## AlCuMg₂Te₄ (No. 121)
r2SCAN+rVV10 results
G: 18 GPa
E: 47 GPa

## PdBr2 (Pnnm)
r2SCAN results
G: 5 GPa
E: 14 GPa

## K5Ni2O4F (P4/nmm)
r2SCAN+U results
G: 17 GPa
E: 43 GPa

## ordered InGeSiAs₀.₂₅P₀.₇₅ (No. 8)
r2SCAN+rVV10 results
G: 45 GPa
E: 112 GPa

## O₄SbSc (No. 30)
r2SCAN results
G: 87 GPa
E: 226 GPa

## BCu₂LaS₄ (No. 152)
r2SCAN results
G: 49 GPa
E: 125 GPa

## Br₂Cd₂I₂Te₃ (No. 11)
r2SCAN+D4 results
G: 9 GPa
E: 23 GPa

## CoBe3Al2 (P63/mmc)
PBEsol results
G: 91 GPa
E: 224 GPa

## LiZr4S7 (P-3m1)
r2SCAN+rVV10 results
G: 30 GPa
E: 74 GPa

## bixbyite-type titanium(III) oxide
r2SCAN+U results
G: 65 GPa
E: 175 GPa
measured: Ti2O3 (R-3c): shear modulus = 94.5 GPa

## Lu₃NbOs₄ (No. 229)
r2SCAN+rVV10 results
G: 98 GPa
E: 252 GPa

## Ba₇Mn₆O₂₀Pb (No. 8)
r2SCAN+U results
G: 51 GPa
E: 131 GPa

## AlS₂SeY (No. 62)
r2SCAN+rVV10 results
G: 34 GPa
E: 89 GPa

## ordered AuIn₀.₅Ga₀.₅Te₂ (No. 82)
r2SCAN results
G: 8 GPa
E: 22 GPa

## ScZrSb2 (P4/mmm)
r2SCAN+rVV10 results
G: 46 GPa
E: 118 GPa

## Mn₆S₉Sc₂ (No. 162)
r2SCAN results
G: 44 GPa
E: 109 GPa

## In₆S₈Sn (No. 225)
r2SCAN+rVV10 results
G: 29 GPa
E: 77 GPa

## CuLi₂S₄Ta (No. 111)
r2SCAN results
G: 10 GPa
E: 25 GPa

## OsMo2Te4 (P-1)
r2SCAN+rVV10 results
G: 28 GPa
E: 71 GPa

## BaOs₃ReSi₄ (No. 6)
r2SCAN results
G: 74 GPa
E: 195 GPa

## SrPtH4 (Immm)
r2SCAN+rVV10 results
G: 21 GPa
E: 54 GPa

## MgN₅Ti₄ (No. 87)
r2SCAN results
G: 205 GPa
E: 492 GPa

## Hg₂Po₃Ra (No. 63)
r2SCAN+D4 results
G: 12 GPa
E: 30 GPa

## Li₃NO₄ (No. 194)
r2SCAN+rVV10 results
G: 15 GPa
E: 41 GPa

## N₃Sc₄ (No. 166)
r2SCAN results
G: 89 GPa
E: 221 GPa

## NO₂ScSi (No. 12)
r2SCAN results
G: 95 GPa
E: 243 GPa

## barium manganate(V) (No. 166)
r2SCAN+U results
G: 35 GPa
E: 91 GPa

## B₆O₁₈Ra₇Th (No. 148)
r2SCAN results
G: 24 GPa
E: 60 GPa

## Te₅Y₃ (No. 47)
r2SCAN+rVV10 results
G: 29 GPa
E: 73 GPa

## BiHLa₂NO₂SbTh₂ (No. 25)
r2SCAN results
G: 41 GPa
E: 106 GPa

## chalcopyrite silver gallium selenide
r2SCAN+rVV10 results
G: 15 GPa
E: 41 GPa

## BBeNb (No. 194)
r2SCAN results
G: 220 GPa
E: 504 GPa